Within r2SCAN+rVV10, a (101) slab of tetragonal CaNaAs in #129 is found to have an IP of 3.5 eV.

Within r2SCAN+D4, the (100) surface of Ag3CuTa8F48 in P-1 is found to have an IP of 8.6 eV.

Within DFT-r2SCAN, a (102) slab of tetragonal Ga$_{2}$BeSiN$_{4}$ in #121 is found to have an IP of 5.5 eV.

Within DFT-r2SCAN, a (102) slab of tetragonal HfO$_{2}$ in #137 is found to have an IP of 7.2 eV.

Within DFT-r2SCAN, a (100) slab of cubic Ca$_{3}$NCl$_{3}$ in #214 is found to have an IP of 4.6 eV.

Within DFT-r2SCAN, a (0001) slab of rhombohedral Sb$_{2}$Te$_{3}$ is found to have an IP of 5.2 eV.

Within r2SCAN+U+rVV10, a (100) slab of spinel Ni$_{2}$GeO$_{4}$ is found to have an IP of 7.0 eV.

Within DFT-r2SCAN, a (210) slab of orthorhombic ZrGd$_{2}$O$_{5}$ in #62 is found to have an IP of 6.1 eV.

A (110) slab of monoclinic NbCuO$_{3}$ in #12 was studied in r2SCAN+rVV10, where its IP equals 6.4 eV.

A (100) slab of tetragonal Al$_{2}$MgTe$_{4}$ in #82 was studied in r2SCAN+rVV10, where its IP equals 5.7 eV.

A (010) slab of orthorhombic Ag$_{3}$AsS$_{4}$ in #31 was studied in DFT-r2SCAN, where its IP equals 5.8 eV.

Within DFT-r2SCAN, a (10-10) slab of hexagonal delafossite ScCuO$_{2}$ is found to have an IP of 4.9 eV.

A (100) slab of sillimanite (Al$_{2}$SiO$_{5}$) in #62 was studied in DFT-r2SCAN, where its IP equals 8.2 eV.

Within r2SCAN+rVV10, a (100) slab of B1 PbSe is found to have an IP of 4.6 eV.

A (001) slab of anti-Ruddlesden-Popper Na$_{4}$OI$_{2}$ was studied in DFT-r2SCAN, where its IP equals 4.8 eV.

Within DFT-r2SCAN, a (110) slab of monoclinic WScN$_{3}$ in #15 is found to have an IP of 5.9 eV.

A (100) slab of orthorhombic Er$_{2}$BaTe$_{4}$ in #62 was studied in r2SCAN+rVV10 (remark: 4f levels left out), where its IP equals 4.5 eV.

A (100) slab of monoclinic La$_{2}$OC$_{2}$N$_{4}$ in #15 was studied in DFT-r2SCAN, where its IP equals 6.5 eV.

The (120) surface of Hg8Cd7TiO16 in C2/m was studied in DFT-r2SCAN, where its IP equals 4.6 eV.

Within DFT-r2SCAN, the (001) surface of La2CuO4 in Cmce is found to have an IP of 4.4 eV.

A (001) slab of tetragonal SnZnMgO$_{4}$ in #95 was studied in DFT-r2SCAN, where its IP equals 6.3 eV.

The (01-12) surface of CaCN2 in R-3m was studied in DFT-r2SCAN, where its IP equals 4.9 eV.

A (010) slab of monoclinic Cd$_{3}$TeSe$_{2}$ in #9 was studied in r2SCAN+rVV10, where its IP equals 5.8 eV.

A (100) slab of Ruddlesden-Popper Ti$_{2}$Ca$_{3}$O$_{7}$ was studied in DFT-r2SCAN, where its IP equals 4.6 eV.

Within DFT-r2SCAN, the (311) surface of BiGaO4 in Cmmm is found to have an IP of 6.0 eV.

Within r2SCAN+rVV10, a (110) slab of wurtz-stannite GaCd$_{2}$AgS$_{4}$ is found to have an IP of 6.1 eV.

Within r2SCAN+rVV10, a (102) slab of tetragonal GaZn$_{2}$LiS$_{4}$ in #121 is found to have an IP of 6.2 eV.

The (100) surface of Se2O5 in P21/c was studied in r2SCAN+rVV10, where its IP equals 8.5 eV.

The (001) surface of Hf2ZrN4 in Pnma was studied in DFT-r2SCAN, where its IP equals 5.2 eV.

Within DFT-r2SCAN, a (110) slab of chalcopyrite AlCuSe$_{2}$ is found to have an IP of 5.5 eV.

A (102) slab of tetragonal ZnLaSbO in #129 was studied in r2SCAN+rVV10, where its IP equals 3.5 eV.

A (130) slab of tetragonal Li$_{12}$K$_{3}$RbSi$_{4}$O$_{16}$ in #87 was studied in DFT-PBEsol, where its IP equals 3.8 eV.